Computed values

Calculations on Sr4Zr3O10 (Ruddlesden-Popper) (P21/c, zero stress, ideal RP cell axes, a ≤ b) with DFT-LDA (remark: not checked against measurements; the Ruddlesden-Popper cell can't hold tilts that may lower it) yield a mean bond angle at the anions that join octahedra of 155.3 degrees and a largest deviation of a cell angle from 90° of 0.4 degrees.
Calculations on perovskite-type SrTiO3 in which calcium replaces 4 of the strontium atoms in 8 formula units (single SQS, (001) film under 0% biaxial strain, space group Pm, pseudocubic axes a ≤ b) with r2SCAN+rVV10 (remark: not checked against measurements; the perovskite cell's tilts and polarity may come from its cation order; for one orientation of the dopants) yield a mean bond angle at the anions that join octahedra of 161.3 degrees.
Calculations on SrTiO3 with the perovskite structure (relaxed to zero stress, I4/mcm symmetry, referred to the pseudocubic cell with a ≤ b ≤ c) with DFT-LDA (remark: not checked against measurements) yield a mean bond angle at the anions that join octahedra of 171.8 degrees.
Calculations on SrCeO3 with the perovskite structure (Pnma phase, no external stress, a ≤ b ≤ c in pseudocubic notation) with DFT (PBEsol) (remark: not checked against measurements) yield a mean bond angle at the anions that join octahedra of 144.8 degrees and a largest deviation of a cell angle from 90° of 1.5 degrees.
Calculations on NdScO3 with the perovskite structure (Pnma phase, no external stress, a ≤ b ≤ c in pseudocubic notation) with DFT-LDA (remark: not checked against measurements) yield a mean bond angle at the anions that join octahedra of 145.5 degrees and a largest deviation of a cell angle from 90° of 2.3 degrees.
With r2SCAN+rVV10, we obtain for perovskite-type CaTiO3 in which yttrium replaces 2 of the calcium atoms and aluminum replaces 2 of the titanium atoms in 8 formula units (single SQS, zero stress, space group P1, pseudocubic axes with a ≤ b ≤ c) (remark: not checked against measurements; the perovskite cell's tilts and polarity may come from its cation order) a mean bond angle at the anions that join octahedra of 153.6 degrees and a largest deviation of a cell angle from 90° of 1.1 degrees.
Calculations on KNbO3 with the perovskite structure (relaxed to zero stress, R3m symmetry, referred to the pseudocubic cell with a ≤ b ≤ c) with DFT-LDA (remark: not checked against measurements; one mode may be slightly unstable) yield a mean bond angle at the anions that join octahedra of 173.4 degrees and a largest deviation of a cell angle from 90° of 0.1 degrees.
Calculations on Ruddlesden-Popper Ca3Ti2O7 (stress-free, space group Cmc21, the ideal Ruddlesden-Popper cell's axes a ≤ b) with r2SCAN+rVV10 (remark: not checked against measurements) yield a mean bond angle at the anions that join octahedra of 156.2 degrees and a largest deviation of a cell angle from 90° of 0.4 degrees.
With DFT (PBEsol), we obtain for Sr3Ti2O7 (Ruddlesden-Popper) (I4/mmm, zero stress, ideal RP cell axes, a ≤ b) (remark: not checked against measurements) a mean bond angle at the anions that join octahedra of 178.5 degrees.
With r2SCAN+rVV10, we obtain for Ba2SnO4 (Ruddlesden-Popper) (I4/mmm, zero stress, ideal RP cell axes, a ≤ b) (remark: not checked against measurements) a mean bond angle at the anions that join octahedra of 180.0 degrees.
With r2SCAN+rVV10, we obtain for perovskite-type BaTiO3 in which calcium replaces 5 of the barium atoms in 8 formula units (single SQS, fully relaxed, space group Pmm2, pseudocubic a ≤ b ≤ c) (remark: not checked against measurements; the perovskite cell's tilts and polarity may come from its cation order) a mean bond angle at the anions that join octahedra of 163.2 degrees.
With DFT-LDA, we obtain for LaYbO3 with the perovskite structure (Pnma phase, no external stress, a ≤ b ≤ c in pseudocubic notation) (remark: not checked against measurements) a mean bond angle at the anions that join octahedra of 141.7 degrees and a largest deviation of a cell angle from 90° of 1.8 degrees.
Calculations on perovskite-type CaTiO3 in which lanthanum replaces 2 of the calcium atoms and gallium replaces 2 of the titanium atoms in 8 formula units (1 SQS cell, unstressed, sp. gr. Pm, apc ≤ bpc ≤ cpc) with DFT (PBEsol) (remark: not checked against measurements; the perovskite cell's tilts and polarity may come from its cation order) yield a mean bond angle at the anions that join octahedra of 154.9 degrees and a largest deviation of a cell angle from 90° of 0.6 degrees.
Calculations on perovskite YAlO3 (stress-free, space group Pnma, pseudocubic axes a ≤ b ≤ c) with DFT-LDA (remark: not checked against measurements) yield a mean bond angle at the anions that join octahedra of 151.7 degrees and a largest deviation of a cell angle from 90° of 1.8 degrees.
Calculations on perovskite CaTiO3 with 3 Y for Ca and 3 Al for Ti in 8 formula units (one quasi-random cell, stress-free, space group P1, pseudocubic axes a ≤ b ≤ c) with DFT-LDA (remark: not checked against measurements; the perovskite cell's tilts and polarity may come from its cation order) yield a mean bond angle at the anions that join octahedra of 152.4 degrees and a largest deviation of a cell angle from 90° of 1.5 degrees.
Calculations on perovskite-type BaTiO3 in which calcium replaces 2 of the barium atoms in 8 formula units (single SQS cell, stress σ = 0, SG P4mm, pseudocubic setting with a ≤ b ≤ c) with DFT-LDA (remark: not checked against measurements; the perovskite cell's tilts and polarity may come from its cation order) yield a mean bond angle at the anions that join octahedra of 173.3 degrees.
With DFT (PBEsol), we obtain for perovskite PbSnO3 (stress-free, space group R3c, pseudocubic axes a ≤ b ≤ c) (remark: not checked against measurements) a mean bond angle at the anions that join octahedra of 159.6 degrees and a largest deviation of a cell angle from 90° of 0.2 degrees.
With DFT (PBEsol), we obtain for PbTiO3 with the perovskite structure (relaxed to zero stress, P4mm symmetry, referred to the pseudocubic cell with a ≤ b ≤ c) (remark: not checked against measurements; functionals give different forms of the perovskite cell) a mean bond angle at the anions that join octahedra of 165.2 degrees.
Calculations on CaGeO3 with the perovskite structure (Pnma phase, no external stress, a ≤ b ≤ c in pseudocubic notation) with DFT (PBEsol) (remark: not checked against measurements) yield a mean bond angle at the anions that join octahedra of 155.5 degrees and a largest deviation of a cell angle from 90° of 0.5 degrees.
With r2SCAN+rVV10, we obtain for Ruddlesden-Popper Ba4Sn3O10 (stress-free, space group I4/mmm, the ideal Ruddlesden-Popper cell's axes a ≤ b) (remark: not checked against measurements) a mean bond angle at the anions that join octahedra of 179.3 degrees.